RhPt2Ag (R-3m) / HSE06 / calculated band gap Eg: 0.0 eV
Ag5AuSe3 (P-1) / r²SCAN / calculated band gap Eg: 0.0 eV
Pd2Bi2Te (Cmc2_1, orthorhombic) / HSE06 / calculated band gap Eg: 0.0 eV
FeAu2F8 (P2_1/c, monoclinic) / HSE06 / calculated band gap Eg: 0.0 eV
Fe2P2O7 (C2/m, monoclinic) / HSE06 / calculated band gap Eg: 3.8 eV
Cs2AcUS4 (P2/m, monoclinic) / HSE06 / calculated band gap Eg: 0.8 eV
La4CTe2S (P2/m, monoclinic) / HSE06 / calculated band gap Eg: 0.0 eV
CaTiN2 (P4/nmm, tetragonal) / HSE06 / calculated band gap Eg: 1.9 eV
SbSe2 (Cmcm) / r2SCAN+rVV10 / calculated band gap Eg: 0.0 eV
Mg2ZrIn (P4/mmm, tetragonal) / r²SCAN / calculated band gap Eg: 0.0 eV
Hf3TeBr7 (Cm, monoclinic) / r2SCAN+rVV10 / calculated band gap Eg: 0.5 eV
MnF4 (P42/mnm) / r2SCAN+U+rVV10 / calculated band gap Eg: 2.2 eV
Tl2PbNb2O7 (C2/m, monoclinic) / HSE06 / calculated band gap Eg: 2.5 eV
Rb2LiUS4 (P2/m, monoclinic) / HSE06 / calculated band gap Eg: 2.3 eV
GaTaF6 (Fm-3m, cubic) / HSE06 / calculated band gap Eg: 5.3 eV
ZrIn (P4/mmm) / r²SCAN / calculated band gap Eg: 0.0 eV
BaCa3Se4 (P4/mmm) / HSE06 / calculated band gap Eg: 2.8 eV
K5HCl4 (R-3m, rhombohedral) / HSE06 / calculated band gap Eg: 4.7 eV
northupite (Na3Mg(CO3)2Cl) / HSE06 / calculated band gap Eg: 6.0 eV
K2Ag4Se3 (C2/m, monoclinic) / HSE06 / calculated band gap Eg: 0.6 eV
C14H17NO5 (P2_1, monoclinic) / HSE06 / calculated band gap Eg: 3.8 eV
Ca5Al2Si2N8 (Pbcn, orthorhombic) / HSE06 / calculated band gap Eg: 4.0 eV
Na2BiAcF8 (Pmmm, orthorhombic) / HSE06 / calculated band gap Eg: 6.2 eV
Pr7C3Br10 (P-1, triclinic) / HSE06 (remark: 4f levels left out) / calculated band gap Eg: 0.0 eV
sigma-phase Ta2Al / r²SCAN / calculated band gap Eg: 0.0 eV [experiment: band gap = 0 eV (metallic, no gap)]
La2YFeBi (P4/mmm, tetragonal) / r2SCAN+rVV10 / calculated band gap Eg: 0.0 eV
KF3 (P2_12_12_1, orthorhombic) / HSE06 / calculated band gap Eg: 4.4 eV
ScZrPSe (R3m, rhombohedral) / r²SCAN / calculated band gap Eg: 0.0 eV
BiXeF9 (P-1) / HSE06 / calculated band gap Eg: 3.9 eV
Ba5P2O2 (Ima2) / HSE06 / calculated band gap Eg: 1.9 eV
Ag4Au4Ga (I4/mmm, tetragonal) / r²SCAN / calculated band gap Eg: 0.0 eV
CuZnBr3 (C2/m, monoclinic) / HSE06 / calculated band gap Eg: 2.9 eV